crystal; space group; theory; formation energy per atom [eV per atom]
Pt4Zn3Al; I4/mmm; WC; -0.79